Q: What does DFT (r2SCAN) give for substitutional Cu at the Ti site of the Σ5 (310)[001] CSL symmetric tilt boundary in rock-salt TiN (replacing the least crowded titanium atom, one solute atom for every 0.57 nm²) (remark: not checked against measurements)?
A: The impurity segregation energy with respect to a substitutional lattice site in bulk TiN (negative if bound) is -0.92 eV.